Calculated properties

RPBE//r2SCAN+rVV10 predicts that a reorganized form of the bare monoclinic HfO2 (001) facet after HBr adsorption to a coverage of 11.4 nm⁻² (surface unit cell of 1.05 nm²) (remark: a rebuilt layer, which a real surface needn't reach) has a shift of the vacuum level from the unmodified surface, relative to the potential deep in the slab of 0.67 eV.